With DD-RSH-CAM, we obtain for Cd on Al's site in zinc-blende AlAs (F-43m) (remark: this charge state isn't settled) a Cd–As nearest-neighbour bond length for charge 0 of 2.56 Å and a displacement of Cd from the lattice site in charge state 0 of 0.06 Å.